First-principles data

[PBEsol] HfSiC2 (space group P-4m2): Voigt–Reuss–Hill shear modulus = 38.75 GPa, Hill Young's modulus EH = 108.3 GPa, elastic stiffness coefficient c11 = 324.7 GPa, elastic stiffness coefficient c12 = 62.77 GPa, elastic stiffness coefficient c13 = 132.2 GPa, elastic stiffness coefficient c33 = 280.8 GPa